Si-O bond rupture in Si(OH)₃-OH induced by OH⁻ in aqueous solution, no additional explicit waters, 1 M etchant, associative pathway by r2SCAN-D4/SMD//B3LYP-D4 (remark: this method missed its lab check; the change with temperature is unreliable; with so few waters the barrier may be far off) → log10 of the Eyring rate per bond in s⁻¹ (80 °C, 1 mol/L of etchant) 4.1
the aqueous cleavage of the Si-Si bond of SiF-Si at a corner of a ten-atom cage cut from silicon and capped with H, as on a (111) face (a cluster model of silicon) by water (helped by H3PO4), 3 further explicit waters, etchant at 1 mol/L, associative path by r2SCAN-D4/SMD//B3LYP-D4 (remark: this method missed its lab check; the change with temperature is unreliable) → log10 of the Eyring rate per bond in s⁻¹ (80 °C, 1 mol/L of etchant) -4.3, log10 of the Eyring rate per bond in s⁻¹ (160 °C, 1 mol/L of etchant) -3.1
the aqueous cleavage of the In-N bond of InF2(H2O)-NHIn(OH)2(H2O) (a cluster model of InN) by water, 3 further explicit waters, in pure water, hydrolysis by PBE0-D3(BJ)/SMD//B3LYP-D4 (remark: this method missed its lab check; the change with temperature is unreliable; the metal has fewer neighbors than in many solids, so may react far more easily than its film; the metal may hold too few waters; ωB97M-V's barriers on metals are below measured ones; forms with a further bridge, which can be much lower, were left out) → log10 of the Eyring rate per bond in s⁻¹ (80 °C, in pure water) 3.5, log10 of the Eyring rate per bond in s⁻¹ (160 °C, in pure water) 5.1
aqueous cleavage of the Ge-O bond of Ge(GeH3)2(OH)-OGeH3 (a cluster model of germanium's native oxide) by F⁻, 1 M etchant, 3 more waters treated explicitly, associative channel by ωB97M-V/C-PCM//B3LYP-D4 (remark: this method missed its lab check; the change with temperature is unreliable) → log10 of the Eyring rate per bond in s⁻¹ (80 °C, 1 mol/L of etchant) 2.4
the aqueous cleavage of the Ge-Si bond of Ge(OH)-Si at a corner of a ten-atom cage cut from silicon and capped with H, as on a (111) face, with Si elsewhere (a cluster model of SiGe) by HF2⁻, 3 further explicit waters, etchant at 1 mol/L, direct path with no adduct by r2SCAN-D4/SMD//B3LYP-D4 (remark: this method missed its lab check; the change with temperature is unreliable; a lower path may exist; ωB97M-V's barriers for Ge and SiGe are far above those from measured etch rates) → log10 of the Eyring rate per bond in s⁻¹ (80 °C, 1 mol/L of etchant) -8.5
NH₂O⁻-induced Si–C bond scission in Si(OH)₂F–CH₃ (low-k OSG cluster model) in aqueous solution, 1 M etchant, 3 more waters treated explicitly, associative channel by LC-ωPBE-D3(BJ)/SMD//B3LYP-D4 (remark: this method missed its lab check; the change with temperature is unreliable; B3LYP-D4 and ωB97M-V disagree, so the saddle may be misplaced) → log10 of the Eyring rate per bond in s⁻¹ (80 °C, 1 mol/L of etchant) -9.1
the aqueous cleavage of the Si-O bond of SiF3-OSiH3 (a cluster model of SiO2) by HF2⁻, 1 further explicit water, etchant at 1 mol/L, associative path by DLPNO-CCSD(T)/CBS//B3LYP-D4 plus ωB97M-V/SMD solvation (remark: this method missed its lab check; the change with temperature is unreliable; with so few waters the barrier may be far off) → log10 of the Eyring rate per bond in s⁻¹ (80 °C, 1 mol/L of etchant) 7.0
aqueous-phase scission of the germanium–oxygen bond in Ge(OGeH₃)₂(OH)-OGeH₃ (a molecular model for GeO₂) by HCl, 3 additional explicit water molecules, 1 M preassociated etchant, associative pathway by PBE0-D3(BJ)/SMD//B3LYP-D4 (remark: this method missed its lab check; the change with temperature is unreliable) → log10 of the Eyring rate per bond in s⁻¹ (80 °C, 1 mol/L of preassociated etchant) 6.9
O-O-bond-conserving cleavage of the Si-N bond of Si(NHSiH₃)(NH₂)₂-NH₂ by anionic HO₂⁻ in water (cluster model of silicon nitride), 1 M etchant, 3 more waters treated explicitly, associative channel by ωB97M-V/C-PCM//B3LYP-D4 (remark: this method missed its lab check; the change with temperature is unreliable; ωB97M-V's Si-N barriers are far below those from measured etch rates) → log10 of the Eyring rate per bond in s⁻¹ (80 °C, 1 mol/L of etchant) 4.6
aqueous cleavage of the Si-H bond of SiH(NH2)2-H (a cluster model of hydrogen-rich nitride or polysilazane) by F⁻, 1 M etchant, 3 more waters treated explicitly, associative channel by DLPNO-CCSD(T)/CBS//B3LYP-D4 plus ωB97M-V/SMD solvation (remark: this method missed its lab check; the change with temperature is unreliable) → log10 of the Eyring rate per bond in s⁻¹ (80 °C, 1 mol/L of etchant) -2.8
the aqueous cleavage of the Si-N bond of Si(NH2)2(OH)-NHSiH3 (a cluster model of silicon nitride) by F⁻, 1 further explicit water, etchant at 1 mol/L, associative path by PBE0-D3(BJ)/SMD//B3LYP-D4 (remark: this method missed its lab check; the change with temperature is unreliable; with so few waters the barrier may be far off; ωB97M-V's Si-N barriers are far below those from measured etch rates) → log10 of the Eyring rate per bond in s⁻¹ (80 °C, 1 mol/L of etchant) 4.7
the aqueous cleavage of the Y-O bond of Y(OH)F(H2O)-OY(OH)2(H2O) (a cluster model of Y2O3) by HF with H3O⁺, 3 further explicit waters, etchant at 1 mol/L, its parts already together, a path on which the metal first binds the new group by r2SCAN-D4/SMD//B3LYP-D4 (remark: this method missed its lab check; the change with temperature is unreliable; the metal has fewer neighbors than in many solids, so may react far more easily than its film; the metal may hold too few waters; ωB97M-V's barriers on metals are below measured ones; forms with a further bridge, which can be much lower, were left out) → log10 of the Eyring rate per bond in s⁻¹ (80 °C, 1 mol/L of preassociated etchant) 7.1
aqueous-phase Zr–O bond scission in the ZrO₂ cluster model Zr(OH)₃-OZr(OH)₃ by CH3COOH, extra explicit waters: 3, etchant: 1 M, path: new group binds to the metal first by PBE0-D3(BJ)/SMD//B3LYP-D4 (remark: this method missed its lab check; the change with temperature is unreliable; the metal has fewer neighbors than in many solids, so may react far more easily than its film; the metal may hold too few waters; ωB97M-V's barriers on metals are below measured ones; forms with a further bridge, which can be much lower, were left out) → log10 of the Eyring rate per bond in s⁻¹ (80 °C, 1 mol/L of etchant) 6.3
the aqueous cleavage of the Si-O bond of Si(OSiH3)(OH)2-OSiH3 (a cluster model of SiO2) by H3PO4, no further explicit waters, etchant at 1 mol/L, associative path by r2SCAN-D4/SMD//B3LYP-D4 (remark: this method missed its lab check; the change with temperature is unreliable) → log10 of the Eyring rate per bond in s⁻¹ (80 °C, 1 mol/L of etchant) 0.4, log10 of the Eyring rate per bond in s⁻¹ (160 °C, 1 mol/L of etchant) 0.8
aqueous oxidation of the Ge-Ge bond of GeH-Ge at a corner of a ten-atom cage cut from germanium and capped with H, as on a (111) face (a cluster model of germanium) by HO2⁻, reactants plus 3 explicit H2O, etchant conc. 1 M, multistep oxidative route by PBE0-D3(BJ)/SMD//B3LYP-D4 (remark: this method missed its lab check; the change with temperature is unreliable; ωB97M-V's barriers for Ge and SiGe are far above those from measured etch rates) → log10 of the Eyring rate per bond in s⁻¹ (80 °C, 1 mol/L of etchant) -4.7
oxalic acid etching of the Zn-O bond of the Zn(OH)(H₂O)₂-OGa(OH)₂(H₂O) cluster (model of an In, Ga, Zn or Sn oxide, e.g. IGZO or ITO) in water, extra explicit waters: 3, etchant: 1 M, path: new group binds to the metal first by r2SCAN-D4/SMD//B3LYP-D4 (remark: this method missed its lab check; the change with temperature is unreliable; the metal has fewer neighbors than in many solids, so may react far more easily than its film; the metal may hold too few waters; ωB97M-V's barriers on metals are below measured ones; forms with a further bridge, which can be much lower, were left out) → log10 of the Eyring rate per bond in s⁻¹ (80 °C, 1 mol/L of etchant) 8.1
aqueous-phase scission of the molybdenum–oxygen bond in MoO₂(OH)-OMoO₂OH (a molecular model for MoO₃) by HBr, via initial addition of the incoming ligand to the metal, 1 M etchant as a preformed complex, 3 added explicit waters by ωB97M-V/C-PCM//B3LYP-D4 (remark: this method missed its lab check; the change with temperature is unreliable; the vibrations don't confirm a saddle; the metal has fewer neighbors than in many solids, so may react far more easily than its film; the metal may hold too few waters; ωB97M-V's barriers on metals are below measured ones; forms with a further bridge, which can be much lower, were left out) → log10 of the Eyring rate per bond in s⁻¹ (80 °C, 1 mol/L of preassociated etchant) 5.5
the aqueous cleavage of the Si-N bond of SiF3-N(CH3)2 (a cluster model of SiCN) by F⁻, 3 further explicit waters, etchant at 1 mol/L, associative path by LC-ωPBE-D3(BJ)/SMD//B3LYP-D4 (remark: this method missed its lab check; the change with temperature is unreliable; rough, as its top isn't a saddle; ωB97M-V's Si-N barriers are far below those from measured etch rates) → log10 of the Eyring rate per bond in s⁻¹ (80 °C, 1 mol/L of etchant) 5.1
B–O bond cleavage in B(OH)₂-OSi(OH)₃ (a borosilicate glass cluster model) by HF₂⁻ in aqueous solution, no additional explicit waters, 1 M etchant, associative pathway by DLPNO-CCSD(T)/CBS//B3LYP-D4 plus ωB97M-V/SMD solvation (remark: this method missed its lab check; the change with temperature is unreliable; with so few waters the barrier may be far off) → log10 of the Eyring rate per bond in s⁻¹ (80 °C, 1 mol/L of etchant) 4.1
hydrolytic cleavage of the tin–oxygen bond of the SnO₂ model compound SnF₃-OSn(OH)₃ by H₃O⁺ in aqueous acid, reactants plus 3 explicit H2O, etchant conc. 1 M, hydrolysis route by ωB97M-V/C-PCM//B3LYP-D4 (remark: this method missed its lab check; the change with temperature is unreliable; the metal has fewer neighbors than in many solids, so may react far more easily than its film; the metal may hold too few waters; ωB97M-V's barriers on metals are below measured ones; forms with a further bridge, which can be much lower, were left out) → log10 of the Eyring rate per bond in s⁻¹ (80 °C, 1 mol/L of etchant) 2.0, log10 of the Eyring rate per bond in s⁻¹ (160 °C, 1 mol/L of etchant) 4.0
splitting in aqueous solution, by the F⁻ anion with the NH₄⁺ cation, of the Si–N bond in the Si(NH₂)F₂-NHSiH₃ cluster used to model silicon nitride, 3 additional explicit water molecules, 1 M preassociated etchant, associative pathway by LC-ωPBE-D3(BJ)/SMD//B3LYP-D4 (remark: this method missed its lab check; the change with temperature is unreliable; probably overstates the barrier, as another protonated group would leave first; ωB97M-V's Si-N barriers are far below those from measured etch rates) → log10 of the Eyring rate per bond in s⁻¹ (80 °C, 1 mol/L of preassociated etchant) 7.0
aqueous cleavage of the B-O bond of [BF3-OH]⁻ by HF with H3O⁺, direct reaction with 1 M pre-associated etchant without forming an adduct, 3 extra explicit solvent waters by r2SCAN-D4/SMD//B3LYP-D4 (remark: this method missed its lab check) → log10 of the Eyring rate per bond in s⁻¹ (25 °C, 1 mol/L of preassociated etchant) -2.2
the aqueous cleavage of the Ga-Sb bond of GaCl2(H2O)-SbH2 (a cluster model of GaSb) by OH⁻, 3 further explicit waters, etchant at 1 mol/L, hydrolysis by ωB97M-V/C-PCM//B3LYP-D4 (remark: this method missed its lab check; the change with temperature is unreliable; the metal has fewer neighbors than in many solids, so may react far more easily than its film; the metal may hold too few waters; ωB97M-V's barriers on metals are below measured ones) → log10 of the Eyring rate per bond in s⁻¹ (80 °C, 1 mol/L of etchant) -0.3
Si-Si scission of SiH(OH)-SiH₂ in the ring SiH(OH)(SiH₂)₅ by HF₂⁻, aqueous phase, a-Si cluster model, 1 M etchant, 3 more waters treated explicitly, associative channel by ωB97M-V/C-PCM//B3LYP-D4 (remark: this method missed its lab check; the change with temperature is unreliable) → log10 of the Eyring rate per bond in s⁻¹ (80 °C, 1 mol/L of etchant) 3.7